First-principles data

| compound | case | functional | remark | Gibbs energy ΔG of transition state 3 (hydrogen transfer step) with respect to infinitely separated reactants at 25 °C [kJ/mol] |
|---|---|---|---|---|
| the aqueous cleavage of the Si-Si bond of SiH2(OH)-SiH3 (a cluster model of silicon) by F⁻ with NH4⁺ | 3 further explicit waters, etchant at 1 mol/L, its parts already together, associative path | DLPNO-CCSD(T)/CBS//B3LYP-D4 plus ωB97M-V/SMD solvation | this method missed its lab check; in ωB97M-V/SMD it lies below a neighboring minimum, so is no barrier from that side | 47.8 |